First-principles data

compound & symmetry & theory & result \\
\hline
In3BrCl2 & Cmcm & HSE06 & calculated E_g 1.40 eV \\
BaSrHf2O6 & Imm2 & r²SCAN+rVV10 & volume 14.0 Å³ per atom \\
CsBe4SbAs2 & P4/mmm & r²SCAN+rVV10 & magnetization M 0.00 μB/atom \\
MoIrSi & Pnma & PBE & formation energy -0.52 eV atom⁻¹ \\